First-principles data

Crystal; Case; Theory; Remark; Result
O vacancy near the interface of SiO2 on Si-strained Si0.5Ge0.5(001); 0.7 Å into the amorphous SiO2 from interface 2, at a site bonded to 2 Si; HSE; "one site in one model; one charge is only metastable; includes a wider rearrangement of the stack; the carrier is trapped on other atoms nearby; not converged with the cell's size; this method missed its lab check"; "Et − Ev (0/-2), Si0.5Ge0.5 1.54 eV; energy from the 0/-2 defect transition level up to the Si0.5Ge0.5 CBM -0.80 eV; (0/-2) charge transition level above the a-SiO2 VBM 6.17 eV; E_CBM(a-SiO2) − ε(0/-2) 1.31 eV; Et − Ev (-1/-2), Si0.5Ge0.5 0.93 eV; energy from the -1/-2 defect transition level up to the Si0.5Ge0.5 CBM -0.20 eV"
interstitial H near the interface of pseudomorphic Si0.5Ge0.5 on Si(001); 1.4 Å into the Si from interface 1, bonded to 2 Si at charge +1, bonded to 1 Si at charge -1; HSE; "one site in one model; one charge is only metastable; this method missed its lab check"; "Et − Ev (0/-1), Si0.5Ge0.5 -0.04 eV; energy from the 0/-1 defect transition level up to the Si0.5Ge0.5 CBM 0.77 eV; thermodynamic transition level ε(0/-1) relative to the Si valence band maximum 0.47 eV; Ec − E(0/-1), Si 0.65 eV"